DFT results

trigonal ZrPt3Se5Te3 (P3m1, #156), neutral Se vacancy (VSe) (site 3 of 5), 36-atom cell by r²SCAN+rVV10 (remark: doubtful: the result may have an error that comes from the set-up or the analysis) -> average outward relaxation of the first-neighbor shell around the defect -0.041 Å